Calculated properties

With rMS-RPBEl, we obtain for a (101̄0)-oriented surface of Bi₂NdLi₃ [P3̄m1, no. 164] (4.0 Å film) a density of states within about 0.2 eV of the Fermi level of 0.791 states/eV per atom and a largest spin moment on one atom of 2.967 μB.

Calculations on selenium substituting for sulfur (3-fold site) in AuAgS₂ [P2₁/c, no. 14] (6.25% Se) with GW (G0W0 from r2SCAN) yield a computed widest gap near the Fermi level of 1.287 eV and a computed gap between filled and empty levels of 1.287 eV.

Calculations on a (1 1 0)-oriented surface of Co₂Zr₃Mg [P4/mmm, no. 123] (6.5 Å film) with DFT (r2SCAN) yield a spin polarisation near the Fermi level of 0.02 % and a largest spin moment on one atom of 1.113 μB.

Calculations on a neutral tin vacancy defect in SnAgMn₂Se₄ [I4̄2m, no. 121] (32-atom cell, from the pure elements) with PET-OMat-S (machine-learned potential) yield a formation energy of 1.16 eV.

With HSE06+D3(BJ), we obtain for BiCu [Pmma, no. 51] a density of states within about 0.2 eV of the Fermi level of 0.264 states/eV per atom.

Calculations on Pd substituting for Cu in IrCoCuSi [F-43m] (1 in 8) with optB88-vdW yield a density of states within about 0.4 eV of the Fermi level of 0.755 states/eV per atom.

With DFT (r2SCAN), we obtain for boron substituting for carbon (5-fold site) in Hf₂Al₂Ti₂C₅ [R3̄m, no. 166] (1 in 15) a density of states within about 0.4 eV of the Fermi level of 0.180 states/eV per atom.

With N12, we obtain for a neutral Ru-on-W antisite in Ta2WRu [Fm-3m] (32-atom cell, from the pure elements) a formation energy of -0.30 eV.

Calculations on iridium substituting for cadmium in Sr2PbO4-type SnCd₂O₄ (1 in 8) with DFT-LDA yield a computed widest gap near the Fermi level of 0.450 eV and a computed gap between filled and empty levels of 0.000 eV.

Calculations on lanthanum substituting for calcium (8-fold site) in Zn₃RhCa₃ [P1̄, no. 2] (1 in 12) with HISS yield a density of states within about 0.4 eV of the Fermi level of 0.471 states/eV per atom.

With DFT (r2SCAN), we obtain for Li4Si2TeSe4S [Cm] a volume of 23.6 Å³/atom.

With DFT (r2SCAN), we obtain for tin substituting for germanium in GaMnGe [P4/nmm, no. 129] (1 in 8) a density of states within about 0.4 eV of the Fermi level of 0.440 states/eV per atom, a spin polarisation near the Fermi level of -26.68 %, a net spin moment of the cell of 26.11 μB and a largest spin moment on one atom of 3.486 μB.

With hybrid DFT (HSE06), we obtain for a neutral vanadium antisite on the tungsten site in WV₃Ta₂ [R3̄m, no. 166] (24-atom cell, from the pure elements) (remark: doubtful: it includes the strain energy of another functional's geometry) a formation energy of 0.39 eV.

With DFT (r2SCAN), we obtain for WHfO₄ [I4₁md, no. 109] a density of states within about 0.4 eV of the Fermi level of 0.357 states/eV per atom.

With DFT (r2SCAN), we obtain for silicon substituting for boron in a sheet of UB₂O₆ (1 in 6) (remark: doubtful: the cell isn't fully relaxed) a net spin moment of the cell of 1 μB and a largest spin moment on one atom of 0.278 μB.

With HSEsol+SOC, we obtain for a (1 1 0)-oriented surface of RuOsP₄ [P2/m, no. 10] (7.5 Å film) (remark: doubtful) a work function of 5.00 eV.

Calculations on a (0 1 0)-oriented surface of HgAg₂GeSSe₃ [Cm, no. 8] (8.3 Å film) with MS-B86bl yield an electron affinity of 4.24 eV.

With DFT (PBEsol), we obtain for the (100) surface of La3Zn2Ga [Cmmm] (10.5 Å film) a surface energy of 0.85 J/m2.

With hybrid DFT (HSE06), we obtain for TaRb₃Se₂Po₂ [Fmm2, no. 42] a formation energy of -0.98 eV/atom.

Calculations on Mo₅V₄ [I4/mmm, no. 139] with SCAN+rVV10 yield a density of states within about 0.2 eV of the Fermi level of 0.643 states/eV per atom.

Calculations on Cd₂Si₂PAs₃ [C2, no. 5] with DFT (PBEsol) yield a bulk modulus of 72 GPa.

With vdW-DF-cx, we obtain for a 2D sheet of TaHf₂S₄Se₂ [C2/m, no. 12] (4 layers) a computed band gap of 0.00 eV.

With MS-PBEl, we obtain for a neutral native aluminum interstitial in Al₂Ni₂Y [I4/mmm, no. 139] (30-atom cell, from the pure elements) (remark: doubtful: it includes the strain energy of another functional's geometry) a formation energy of 2.23 eV.

With DFT (PBEsol), we obtain for rhodium substituting for scandium in thortveitite (Sc₂Si₂O₇) [C2/m, no. 12] (1 in 8) a lattice constant a of 6.453 Å, a lattice constant b of 8.447 Å, a lattice constant c of 4.689 Å, a mean distance from the doped site to its 6 nearest neighbours of 2.055 Å and a change in volume per atom of -0.872 %.

Calculations on a (1 0 0)-oriented surface of RaI₄ [P1̄, no. 2] (11.6 Å film) with DFT (r2SCAN) yield a computed smallest direct gap of 1.991 eV.

With DFT (r2SCAN), we obtain for NiRh₃Ca₂ [R3̄m, no. 166] a density of states within about 0.4 eV of the Fermi level of 0.849 states/eV per atom.

Calculations on lithium substituting for germanium in Hf₂Ge [I4/mcm, no. 140] (1 in 8) with vdW-DF3-opt1 (remark: doubtful: it includes the strain energy of another functional's geometry) yield a substitution energy of 3.01 eV.

Calculations on a neutral titanium vacancy defect in TiBaLi₂O₄ [I4̄2m, no. 121] (32-atom cell) with DFT (PBEsol) yield a mean outward shift of the defect site's first shell of neighbours of 0.536 Å and a largest shift of a host atom of 0.567 Å.

Calculations on a neutral praseodymium vacancy defect in CoPrGe [P4/nmm, no. 129] (24-atom cell) with PBEsol+DMFT yield a largest lasting moment of a d shell in the paramagnet of 0.312 μB and a largest instantaneous moment of a d shell of 1.453 μB.

Calculations on a neutral rhodium vacancy defect in RhNb₄ [R3̄m, no. 166] (35-atom cell) with DFT (r2SCAN) yield a density of states within about 0.4 eV of the Fermi level of 0.879 states/eV per atom.

With vdW-DF, we obtain for a neutral iridium vacancy defect in Ir₃Ca₂Si [R3̄m, no. 166] (24-atom cell, from the pure elements) (remark: doubtful: it includes the strain energy of another functional's geometry) a formation energy of 1.32 eV.

Calculations on AgNaBeSiSe₄ [I4̄, no. 82] with PET-OMat-S (machine-learned potential) yield a shear modulus (Hill average) of 13.08 GPa, a Young's modulus (Hill average) of 35.71 GPa, an elastic constant C11 of 72.03 GPa, an elastic constant C12 of 37.30 GPa, an elastic constant C13 of 37.59 GPa and an elastic constant C33 of 43.73 GPa.